Simulation summary

formula & space group & system & method & remark & result \\
\hline
amorphous multicomponent oxide with In, Ga and Zn cations in a mole ratio of 4:2:3 & - & O atom (bonded to 4 In; 3.80 Å from the defect) at an O vacancy with one H 3.5 Å away (charge -1; as H on metal; the missing O was bonded to 3 In and 1 Zn; the metals nearest to the vacant site are In at 1.9 Å, In at 2.2 Å, In at 2.2 Å, In at 2.4 Å and Zn at 2.9 Å) & r²SCAN & not checked against measurements; a learned potential made the glass; it may ionize in a larger cell; metals trap two of the electrons, and in HSE06 such forms are almost never as stable as charge +1; without the cell's charged background, about 0.2 eV higher per unit of positive charge; with the core hole its sign may differ & initial-state O 1s binding-energy shift (relative to its element's mean in the defect-free film) 0.19 eV; initial-state O 1s binding-energy shift (relative to the same atom without the defect) -0.41 eV \\
cubic indium monophosphide & No. 216 & In-on-P antisite defect ($\mathrm{In_{P}}$), charge +2, spin 1, about C3v symmetry, nucleus: P with 4 In at 2.54 to 2.59 Å, 3.99 Å from the atom with the most spin, mean of 3 alike & HSE06 & the ground state is unsure; the isotropic part lacks core polarization & principal ³¹P hyperfine value (smallest in size) 14.0 MHz; principal ³¹P hyperfine value (middle in size) 15.5 MHz; principal ³¹P hyperfine value (largest in size) 39.8 MHz \\
amorphous HfOF2 & - & ligand transfer F* + Al(CH3)3 → CH3* + AlF(CH3)2, which hands CH3 to a top Hf atom (originally bonded to 6 F), 1.39 nm² cell & RPBE//r²SCAN+rVV10 & r2SCAN+rVV10 missed its lab check on barriers; a higher saddle may lie on the way; a more strongly bound state lies off this path; one site of one small amorphous model; the barrier may be largely the molecule's release from another site & overall barrier (largest rise from any state to a later one, desorption included) 0.98 eV \\
reaction AlH2(EtCp)* → AlH(EtCp)* + H* on Al-terminated Ni2Al3(10-11) & - & - & harmonic transition-state theory on RPBE//rev-vdW-DF2 & - & log10 of the backward rate constant in s⁻¹ (300 °C, per site at unit coverages) 4.2; log10 of the reaction probability per collision from the gas (300 °C) -0.4 \\
amorphous multicomponent oxide with In, Ga and Zn cations in a mole ratio of 1:2:1 & - & Zn atom (with a share of the trapped electrons; neighbours O at 1.95, 1.97 and 2.00 Å; nearest metal In at 2.64 Å; 5.17 Å from the defect) at interstitial H (charge -1; as a hydroxyl; nearest metals In at 2.6 Å, In at 2.6 Å, Ga at 2.7 Å, Ga at 2.8 Å and Ga at 3.0 Å) & LAK on r²SCAN geometries & such values missed their lab check; a learned potential made the glass; metals trap two of the electrons, and in HSE06 such forms are almost never as stable as charge +1; includes a lasting rearrangement of the glass & quadrupole coupling C_Q of ⁶⁷Zn 14.2 MHz; field-gradient asymmetry η 0.47 \\
amorphous multicomponent oxide with In, Ga and Zn cations in a mole ratio of 2:3:1 & - & O atom (bonded to 1 In, 2 Ga and 1 Zn; 3.64 Å from the defect) at interstitial H (charge +1; as a hydroxyl; nearest metals Ga at 2.5 Å, In at 2.7 Å, In at 2.9 Å, Zn at 3.1 Å and Ga at 3.1 Å) & r²SCAN & such values missed their lab check; a learned potential made the glass; the sign means little, as η is near 1 & quadrupole coupling C_Q of ¹⁷O -1.38 MHz; field-gradient asymmetry η 0.95 \\
Cr monomer on Ti(0001) & - & - & transition-state theory on RPBE with PBEsol's prefactor & the same calculation in r2SCAN+rVV10 missed its lab check on barriers; the search for paths was incomplete; only a scale, as the barrier is under 3 kT & rate per path of hopping in the easiest direction (25 °C) 1.4e+12 s⁻¹; rate per path of hopping in the easiest direction (100 °C) 1.5e+12 s⁻¹; rate per path of hopping in the easiest direction (250 °C) 1.6e+12 s⁻¹; rate per path of hopping in the easiest direction (400 °C) 1.7e+12 s⁻¹ \\
reaction Ir(C2H4)2(acac)* → Ir(C2H4)(acac)* + C2H4* on Ir(211) precovered with 2.2 B per nm² & - & 1.82 nm² cell, acac: acetylacetonate & RPBE//rev-vdW-DF2 & DFT didn't follow the whole path & energy of the transition state relative to the gas-phase reactant -0.33 eV \\
diamond-cubic germanium & No. 227 & substitutional P neighboring substitutional Bi ($\mathrm{P_{Ge}}$–$\mathrm{Bi_{Ge}}$), at the measured lattice, charge +1, spin 1/2, about Cs symmetry, nucleus: Ge with 3 Ge at 2.42 to 2.44 Å and 1 Bi at 2.70 Å, 4.52 Å from the atom with the most spin, mean of 2 alike & DD-PBE0 on HSE06 geometries & this charge is never the stable one; the isotropic part lacks core polarization & isotropic ⁷³Ge hyperfine coupling a -15.8 MHz; axial ⁷³Ge hyperfine coupling b (A∥ = a + 2b) -3.83 MHz \\
zinc-blende gallium monoarsenide & No. 216 & Si substituting for Ga neighboring S substituting for As ($\mathrm{Si_{Ga}}$–$\mathrm{S_{As}}$), charge 0, C3v symmetry, atom: the defect's S, with 3 Ga as neighbours & r²SCAN & - & on-site force constant (stiffest axis, with all other atoms held) 10.5 eV/Å²; on-site force constant (middle axis, with all other atoms held) 10.5 eV/Å²; on-site force constant (softest axis, with all other atoms held) 1.96 eV/Å² \\
β-ZrF$_{4}$(100) surface & - & ligand transfer F* + Al(CH3)2(OCH3) → OCH3* + AlF(CH3)2, which hands OCH3 to a top Zr atom (originally bonded to 6 F), 1.54 nm² cell & r²SCAN+rVV10 & not checked against measurements & energy of the most strongly bound state found (relative to the separated reactants) -2.76 eV; reaction energy (from the most strongly bound state found to the separated products) 2.11 eV \\
amorphous-phase ZrO$_{2}$ & - & reaction Zr-O + CH3OH → Zr-OCH3 + H-O of one molecule with one Zr-O bond, at one 2.38 Å bond picked as typical, with the attacked Zr bonded to 6 O, and the leaving O to 4 Zr at angles of 86°, 92° and 92° to the bond & r²SCAN+rVV10 & this method missed its lab check on reaction energies; a learned potential made the glass; other bonds change too; the search is unsure in glasses with a metal; the molecule splits at another bond first & reaction energy (from the free gas and the empty glass, negative if favourable) 2.17 eV \\
monoclinic HfO2 & P21/c & W on Hf's site next to a vacancy of O, charge 0, spin 1, on the O site with 4 Hf at a mean 2.20 Å, about C1 symmetry, nucleus: Hf with 6 O at 2.06 to 2.19 Å, 3.32 Å from the atom with the most spin & HSE06 & hardly checked against measurements for such a metal; the isotropic part lacks core polarization & isotropic ¹⁷⁷Hf hyperfine coupling a -16.4 MHz; axial ¹⁷⁷Hf hyperfine coupling b (A∥ = a + 2b) -0.96 MHz \\
GaN(0001) with 0.75 ML OH and 0.25 ML H$_{2}$O together capping every top Ga atom & - & Mo atom (in F6Mo; bonded to 6 F, and to O of the surface) of reacted MoF6 (turned into F6MoO (with O from the slab, on Ga)), coverage 0.95 per nm² & r²SCAN ΔSCF on r²SCAN+rVV10 geometries & not checked against measurements; the slab has an unscreened polarization field; the surface is metastable, as it has a lower form; other products may be lower; less sure for a transition metal in a compound & initial-state part of the Mo 3d5/2 shift (relative to Mo bonded to 6 F in gaseous MoF6) -2.41 eV \\
Nb & Im-3m & Mo on Nb's site at the 1/2⟨111⟩ edge dislocation, Burgers vector 1/2⟨111⟩, line along ⟨112⟩, glide plane (110), one defect per 8.0 Å of line & PBEsol & the same calculation in r2SCAN missed its lab check in other metals; only the best place tried, as it's hardly bound or is repelled & binding energy to the dislocation (positive if they attract) 0.01 eV \\
the aqueous equilibrium [Au(C3H3O4)(OH)]⁻ ⇌ [Au(C3H2O4)(OH)]²⁻ + H⁺ & - & ligand, in any protonation state: malonate & r²SCAN-D4/SMD//B3LYP-D4 with no outer waters and a literature proton hydration energy & the same calculation in ωB97M-V/SMD missed its lab check; the method's mean absolute error on like measurements is 4.0 log units & pKa at 25 °C 9.9 \\
chlorine atom adsorbed on Al/Ni-terminated NiAl (110) with a prior Cl coverage of 7.5 per nm² & - & 0.94 nm² cell & RPBE//rev-vdW-DF2 & the same calculation in rev-vdW-DF2 missed its lab check on clean surfaces & adsorption energy (negative if bound) -2.95 eV; change in adsorption energy from the clean surface (positive if weaker) -0.17 eV \\
amorphous GaF3 & - & reaction Ga(Me2amd)2* + F* + H(Me2amd)(g) → Ga(Me2amd)3* + HF(g) (Me2amd = N,N'-dimethylacetamidinate) at a top Ga atom (originally bonded to 5 F), 1.39 nm² cell & r²SCAN+rVV10 & not checked against measurements; a state may be metastable; crowded by its periodic images; one site of one small amorphous model & reaction energy of the ligand's uptake 0.28 eV \\
Si(111), with one H on each top Si atom, after 5.2 exchanges per nm² of H for Cl & - & one impact of a neutral 25 eV Ar atom, incident along the normal, on a line that passes 1.16 Å from Cl 2.0 Å above the top and 1.16 Å from Si 0.1 Å below the top, slab at 0 K & RPBE molecular dynamics & not checked against measurements; one trajectory, not a mean & greatest depth of the Ar (below the host's highest atom, negative above it) -0.94 Å; greatest recoil energy of any of the slab's atoms 8.02 eV \\
amorphous SiO2 of low density & - & reaction Si-O + NH3 → Si-NH2 + H-O of one molecule with one Si-O bond, at one 1.61 Å bond picked as typical, with the attacked Si bonded to 4 O, and the leaving O to 2 Si at an angle of 146° to the bond, at the transition state & r²SCAN+rVV10 & the glass is a bond-switching model & Bader charge of the attacked Si 3.23 e; Bader charge of the leaving O -1.53 e; Bader charge of the molecule's N -1.53 e; Bader charge of the transferred H 0.66 e \\
antipolar Pbca Hf$_{0.5}$Zr$_{0.5}$O$_{2}$ co-doped with 6.25% Al on the cation sublattice and 3.12% H on the anion sublattice & - & stress-free, one quasi-random Hf15Zr15Al2O62H2 cell & HSE06 on r²SCAN+rVV10 geometries & not checked against measurements & computed band gap (counting any defect levels) 5.4 eV \\
tetragonal strontium titanium oxide & No. 140 & Mo substituting for Ti ($\mathrm{Mo_{Ti}}$), charge +1, spin 1/2, about C1 symmetry & HSE06 & some of the distortion may be the host's own & net spin on all the Mo atoms 0.71 electrons; net spin on all the O atoms 0.19 electrons; net spin on all the Sr atoms 0.01 electrons; net spin on all the Ti atoms 0.10 electrons \\
amorphous In-Ga-Zn oxide (In:Ga:Zn = 1:4:1) & - & O atom (bonded to 1 In and 2 Ga; 3.99 Å from the defect) at an O vacancy holding two H (charge +2; as one H on metal and a hydroxyl; the missing O was bonded to 3 Ga; nearest metals Ga at 1.5 Å, Zn at 2.9 Å, Ga at 3.0 Å, Ga at 3.0 Å and Ga at 3.0 Å) & r²SCAN & not checked against measurements; a learned potential made the glass; includes a lasting rearrangement of the glass; without the cell's charged background, about 0.2 eV higher per unit of positive charge; with the core hole its sign may differ & initial-state O 1s binding-energy shift (relative to its element's mean in the defect-free film) -0.05 eV; initial-state O 1s binding-energy shift (relative to the same atom without the defect) 0.05 eV \\
aqueous acid–base equilibrium [Mg(SO$_{4}$)(H$_{2}$O)$_{5}$] ⇌ H⁺ + [Mg(SO$_{4}$)(OH)(H$_{2}$O)$_{4}$]⁻ & - & ligand, in any protonation state: sulfate & ωB97M-V/SMD//B3LYP-D4 with no outer waters and a literature proton hydration energy & this method missed its lab check; the method's mean absolute error on like measurements is 4.1 log units & pKa at 25 °C 13.4; standard Gibbs energy of reaction at 25 °C 76.6 kJ/mol \\
COOH adsorbed on Ru(10-15) precovered with 0.6 cymene per nm² & - & 1.69 nm² cell, cymene: p-cymene & r²SCAN+rVV10//rev-vdW-DF2 & the same calculation in rev-vdW-DF2 missed its lab check on clean surfaces; the search may have missed a lower arrangement of the layer; the clean surface's cell may differ in width & change in adsorption energy from the clean surface (positive if weaker) -0.07 eV \\
TiC (titanium(IV) carbide) & No. 225 & migration of the In interstitial & optB86b-vdW on r²SCAN geometries & not checked against measurements & migration barrier (in all three dimensions) 4.62 eV; solution energy at the highest saddle (against bulk In) 13.54 eV; energy of the true interstitial above the lowest form, where it takes a host atom's site 3.57 eV; migration barrier as a true interstitial, never resting on a host atom's site 1.13 eV \\
monoclinic gallia & - & Ti substituting for Ga neighboring F substituting for O ($\mathrm{Ti_{Ga}}$–$\mathrm{F_{O}}$), charge +1, spin 1/2, on the O site with 3 Ga at a mean 1.91 Å and the Ga site with 6 O at a mean 2.00 Å, about C1 symmetry, nucleus: F with 1 Ga at 1.93 Å and 1 Ti at 2.14 Å, part of the defect, 2.14 Å from the atom with the most spin & DD-PBE0 on HSE06 geometries & - & isotropic ¹⁹F hyperfine coupling a -5.11 MHz; axial ¹⁹F hyperfine coupling b (A∥ = a + 2b) 12.5 MHz; net spin on the atom (in its Voronoi cell) 0.019 electrons \\
wurtzite AlN with 16.7% Mg and 16.7% Si on the cation sublattice & - & (0001) film at +2% biaxial strain, one quasi-random Al32Mg8Si8N48 cell, uniform polarization reversal through the layered hexagonal structure & r²SCAN+rVV10 & this method missed its lab check; real films switch at far lower fields & intrinsic coercive field from the path's steepest slope (forward) 30.8 MV/cm; intrinsic coercive field from the path's steepest slope (backward) 30.8 MV/cm \\
cubic BN (F-43m) with O on 1.56% of the N sites (1.3×10²¹ cm⁻³) & - & periodic array of neutral dopants, at the undoped r2SCAN lattice, no spin-orbit coupling & r²SCAN & not checked against measurements; the Fermi level is uncertain & Fermi level above the conduction band edge 0.322 eV \\
the reaction TiCl* → Ti* + Cl* on Si/Ti-terminated Ti5Si3(0001) & - & - & harmonic transition-state theory on r²SCAN+rVV10//rev-vdW-DF2 & the same calculation in rev-vdW-DF2 missed its lab check on barriers; run without spin, with rev-vdW-DF2's change with spin added & log10 of the forward rate constant in s⁻¹ (200 °C) 7.3; log10 of the forward rate constant in s⁻¹ (300 °C) 8.2; log10 of the forward rate constant in s⁻¹ (400 °C) 8.9 \\
amorphous multicomponent oxide with In, Ga and Zn cations in a mole ratio of 1:3:6 & - & Ga atom (bonded to 4 O; 3.59 Å from the defect) at an O vacancy with one H 3.7 Å away (charge -1; as H on metal; the missing O was bonded to 1 Ga and 3 Zn; the metals nearest to the vacant site are Ga at 1.3 Å, Ga at 1.7 Å, Zn at 2.3 Å, Zn at 3.3 Å and Zn at 3.4 Å) & LAK on r²SCAN geometries & such values missed their lab check; a learned potential made the glass; metals trap two of the electrons, and in HSE06 such forms are almost never as stable as charge +1 & quadrupole coupling C_Q of ⁷¹Ga 8.6 MHz \\
amorphous InZnO_x (In/Zn = 2/1) & - & O atom (bonded to 2 In and 1 Zn at 1.93 to 2.14 Å), defect-free, quenched sample 4 & HSE06 on r²SCAN geometries & such values missed their lab check; a learned potential made the glass & quadrupole coupling C_Q of ¹⁷O 6.03 MHz \\